Calculated properties

We ran B3LYP-D4/C-PCM on the cleavage of the Si–C bond in Si(OH)₃-C(SiH₃)₃ (model cluster for SiC or SiCO) by aqueous F⁻ (3 extra explicit H2O, [etchant] = 1 M, associative pathway) (remark: this method missed its lab check) and found that its increase in Gibbs energy at 25 °C across the pair of points setting the barrier in ωB97M-V is 93.8 kJ mol⁻¹. We ran B3LYP-D4/C-PCM on OH⁻-mediated Si–O bond scission in the SiO₂ model cluster Si(OSiH₃)₂F-OSiH₃ in water (3 extra explicit H2O, [etchant] = 1 M, associative pathway) (remark: this method missed its lab check) and found that its increase in Gibbs energy at 25 °C across the pair of points setting the barrier in ωB97M-V is 39.4 kJ mol⁻¹. When Si–Si bond cleavage in the silicon cluster model SiH(SiH₃)₂-SiH₃ by OH⁻ in the presence of N(CH₃)₄⁺ in aqueous solution (with 3 extra water molecules treated explicitly, 1 mol L⁻¹ preassembled etchant, via an associative pathway) is calculated with B3LYP-D4/C-PCM (remark: this method missed its lab check), the increase in Gibbs energy at 25 °C across the pair of points setting the barrier in ωB97M-V is 77.6 kJ mol⁻¹. When Si–Ge bond cleavage in SiH(OH)₂-GeH₃ (a cluster model of SiGe) by HF in aqueous solution (3 extra explicit H2O, [etchant] = 1 M, associative pathway) is calculated with B3LYP-D4/C-PCM (remark: this method missed its lab check; ωB97M-V's barriers for Ge and SiGe are far above those from measured etch rates), the increase in Gibbs energy at 25 °C across the pair of points setting the barrier in ωB97M-V is 66.4 kJ mol⁻¹. We ran B3LYP-D4/C-PCM on the aqueous cleavage of the Si-N bond of Si(NH2)2F-NHSiH3 (a cluster model of silicon nitride) by acid hydrolysis with H3O⁺ (1 further explicit water, etchant at 1 mol/L, associative path) (remark: this method missed its lab check; probably overstates the barrier, as another protonated group would leave first; with so few waters the separated reactants lie too high, so the etchant seems too reactive; ωB97M-V's Si-N barriers are far below those from measured etch rates) and found that its increase in Gibbs energy at 25 °C across the pair of points setting the barrier in ωB97M-V is 83.9 kJ mol⁻¹. When the aqueous cleavage of the In-O bond of In(OH)2(H2O)-OZn(OH)(H2O)2 (a cluster model of an oxide of In, Ga, Zn or Sn, such as IGZO or ITO) by HF with H3O⁺ (with 3 extra waters treated explicitly, 1 mol L⁻¹ preassembled etchant, metal first coordinates the incoming group) is calculated with B3LYP-D4/C-PCM (remark: this method missed its lab check; the metal has fewer neighbors than in many solids, so may react far more easily than its film; the metal may hold too few waters; ωB97M-V's barriers on metals are below measured ones; forms with a further bridge, which can be much lower, were left out), the increase in Gibbs energy at 25 °C across the pair of points setting the barrier in ωB97M-V is 33.5 kJ mol⁻¹. When P–O bond cleavage in PO(OH)₂-OPO(OH)₂ (phosphosilicate glass model cluster) via acidic hydrolysis with aqueous H₃O⁺ (3 extra explicit H2O, [etchant] = 1 M, associative pathway) is calculated with B3LYP-D4/C-PCM (remark: this method missed its lab check; probably too high, as the hydronium must stay beside the bond), the increase in Gibbs energy at 25 °C across the pair of points setting the barrier in ωB97M-V is 103.1 kJ mol⁻¹. We ran B3LYP-D4/C-PCM on Si–Si bond cleavage by water in the Si cluster model SiH₂(OH)-Si(OH)₃ in the aqueous phase (3 additional explicit water molecules, pure water, associative mechanism) (remark: this method missed its lab check) and found that its increase in Gibbs energy at 25 °C across the pair of points setting the barrier in ωB97M-V is 115.3 kJ mol⁻¹. We ran B3LYP-D4/C-PCM on the SiH(OH)₂-SiH₃ + HO₂⁻ reaction in water (Si–Si bond oxidation, silicon cluster model) (stepwise oxidative pathway, 1 M etchant, 3 added explicit waters) (remark: this method missed its lab check) and found that its increase in Gibbs energy at 25 °C across the pair of points setting the barrier in ωB97M-V is 34.0 kJ mol⁻¹. We ran B3LYP-D4/C-PCM on OH⁻-mediated Ga–O bond scission in the Ga₂O₃ model cluster Ga(OH)₂(H₂O)-OGa(OH)₂(H₂O) in water (hydrolysis reaction, 3 additional explicit waters, etchant concentration 1 mol/L) (remark: this method missed its lab check; the metal has fewer neighbors than in many solids, so may react far more easily than its film; the metal may hold too few waters; ωB97M-V's barriers on metals are below measured ones; forms with a further bridge, which can be much lower, were left out) and found that its increase in Gibbs energy at 25 °C across the pair of points setting the barrier in ωB97M-V is 31.6 kJ mol⁻¹. We ran B3LYP-D4/C-PCM on silicon oxidation by aqueous H₂O₂ in the cluster approximation (Si-Si bond of SiH₂F-SiH₃) (stepwise oxidative pathway, 1 M etchant, 3 added explicit waters) (remark: this method missed its lab check) and found that its increase in Gibbs energy at 25 °C across the pair of points setting the barrier in ωB97M-V is 77.7 kJ mol⁻¹. We ran B3LYP-D4/C-PCM on the Si(OH)₃-SiH₃ + HO₂⁻ reaction in water (Si–Si bond oxidation, silicon cluster model) (stepwise oxidative pathway, 1 M etchant, 3 added explicit waters) (remark: this method missed its lab check) and found that its increase in Gibbs energy at 25 °C across the pair of points setting the barrier in ωB97M-V is 38.8 kJ mol⁻¹.